MnPd2Zn (Pmmm); DFT (r2SCAN); resistivity times mean free path along worst axis: 27.9 ×10⁻¹⁶ Ω m²
YPt2GeSi (No. 129); DFT (r2SCAN); resistivity times mean free path along worst axis: 20.0 ×10⁻¹⁶ Ω m²